Q: What does transition-state theory on rev-vdW-DF2//r2SCAN+rVV10 give for the reaction OH* + nPrCOOH → C4H7O2* + H2O (nPrCOOH = butanoic acid) on amorphous SiO2 with 4.1 OH per nm² (1.45 nm² cell, gas at 10 Pa) (remark: this method missed its lab check on sticking probabilities; one patch of a glass that a learned potential made; the slab has a lower form)?
A: The Arrhenius activation energy of the reaction from the adsorbed state (250 °C) is 0.99 eV, the log10 of the rate constant of the reaction from the adsorbed state in s⁻¹ (250 °C) is 3.1, the log10 of the reverse rate constant in s⁻¹ (250 °C) is 7.8 and the log10 of the reaction probability per collision (250 °C) is -4.4.

Task: estimate the HSE06 on r2SCAN geometries result for an O atom (bonded to 2 Ga and 1 Zn; 3.56 Å from the defect) at interstitial H (charge -1; as H on metal; nearest metals Zn at 1.7 Å, In at 1.9 Å, Zn at 2.6 Å, Ga at 2.8 Å and Ga at 3.0 Å) in amorphous InGaZnO4 (cooled at 270 K/ps) (remark: such values missed their lab check; a learned potential made the glass; usually not the lowest form at this charge).
Answer: quadrupole coupling C_Q of ¹⁷O 6.09 MHz

Task: estimate the r2SCAN+rVV10 result for Cl2 adsorbed on chlorinated monoclinic HfO2(-111), with 2.3 terminal Cl and 6.9 bridging Cl per nm² (coverage 0.76 per nm², intact).
Answer: shortest nonbonded distance from adsorbate Cl to surface Cl 2.94 Å and largest change in Cl-Cl bond length on adsorption 0.025 Å